| Compound | Symmetry | System | Functional | Remark | Result | experimental value |
|---|---|---|---|---|---|---|
| LiAgBa2Te2F2 | P-4m2, tetragonal | - | mBEEF | - | optical absorption threshold at 10 per micron 3.221 eV; spectral reflectance at 589 nm 18.38 %; refractive index at a wavelength of 589 nm 2.501; extinction coefficient k at 589 nm 0.000; refractive index at a wavelength of 193 nm 1.362; extinction coefficient k at 193 nm 1.551 | - |
| BTe | P-3m1, trigonal | - | SCAN+rVV10 | - | optical absorption threshold at 10 per micron 2.971 eV; spectral reflectance at 589 nm 29.62 %; refractive index at a wavelength of 589 nm 3.388; extinction coefficient k at 589 nm 0.000; refractive index at a wavelength of 193 nm 1.863; extinction coefficient k at 193 nm 2.517 | - |
| AgCuSO4 | I-4 | - | PBEsol | - | optical absorption threshold at 10 per micron 3.372 eV; spectral reflectance at 589 nm 12.97 %; refractive index at a wavelength of 589 nm 2.112; extinction coefficient k at 589 nm 0.151; refractive index at a wavelength of 193 nm 2.183; extinction coefficient k at 193 nm 0.824 | - |
| KBaAgHfS4 | P-42c | - | r2SCAN | - | optical absorption threshold at 10 per micron 3.166 eV; spectral reflectance at 589 nm 18.87 %; refractive index at a wavelength of 589 nm 2.533; extinction coefficient k at 589 nm 0.078; refractive index at a wavelength of 193 nm 1.972; extinction coefficient k at 193 nm 1.317 | - |
| antimony tritelluride | P2_1/m, monoclinic | - | rev-vdW-DF2 | - | optical absorption threshold at 10 per micron 0.670 eV; spectral reflectance at 589 nm 62.93 %; refractive index at a wavelength of 589 nm 4.028; extinction coefficient k at 589 nm 4.264; refractive index at a wavelength of 193 nm 1.068; extinction coefficient k at 193 nm 1.603 | Sb2Te3 (trigonal, R-3m): refractive index = 9 |
| SnAg2BaSe3Te | P1, triclinic | -1% (001) biaxial strain | PBEsol | - | optical absorption threshold at 10 per micron 1.582 eV; spectral reflectance at 589 nm 38.08 %; refractive index at a wavelength of 589 nm 3.924; extinction coefficient k at 589 nm 1.051; refractive index at a wavelength of 193 nm 1.416; extinction coefficient k at 193 nm 2.005 | - |
| NaCuSe | Cmme | +2% biaxial strain in the (001) plane | r2SCAN | doubtful: it relaxed to a cell whose proportions differ from the given one's by over 8% | optical absorption threshold at 10 per micron 3.223 eV; spectral reflectance at 589 nm 17.23 %; refractive index at a wavelength of 589 nm 2.419; extinction coefficient k at 589 nm 0.000; refractive index at a wavelength of 193 nm 1.513; extinction coefficient k at 193 nm 1.448 | - |
| HfAc2N2S2 | I4/mmm, tetragonal | - | mBEEF | - | optical absorption threshold at 10 per micron 3.092 eV; spectral reflectance at 589 nm 21.57 %; refractive index at a wavelength of 589 nm 2.728; extinction coefficient k at 589 nm 0.128; refractive index at a wavelength of 193 nm 2.691; extinction coefficient k at 193 nm 1.633 | - |
| VTa2O6 | P4_2/mnm, tetragonal | +1% (001) biaxial strain | r2SCANh | not the ground state | optical absorption threshold at 10 per micron 1.707 eV; spectral reflectance at 589 nm 26.54 %; refractive index at a wavelength of 589 nm 2.719; extinction coefficient k at 589 nm 0.987; refractive index at a wavelength of 193 nm 2.381; extinction coefficient k at 193 nm 1.173 | - |
| BiAsSb2S3Te3 | Pm, monoclinic | - | HSE06+D3(BJ) | doubtful | optical absorption threshold at 10 per micron 1.307 eV | - |
| GeGaF5 | C2/c, monoclinic | same cell size and shape as SnGaF5 | HSE06 | - | optical absorption threshold at 10 per micron 5.829 eV; spectral reflectance at 589 nm 5.452 %; refractive index at a wavelength of 589 nm 1.609; extinction coefficient k at 589 nm 0.000; refractive index at a wavelength of 193 nm 2.174; extinction coefficient k at 193 nm 0.783 | - |
| KBrI6 | R-3m | - | PBEsol | - | optical absorption threshold at 10 per micron 1.483 eV; spectral reflectance at 589 nm 47.12 %; refractive index at a wavelength of 589 nm 3.759; refractive index at a wavelength of 193 nm 2.192; extinction coefficient k at 193 nm 1.078 | - |